DFT results

LiYbTe2 (space group P4/mmm) | DFT (PBEsol) | mean density of states in a window of roughly ±0.4 eV centred on E_F 0.260 states/eV per atom | ΔE vs. R-3m order 90.85 meV per atom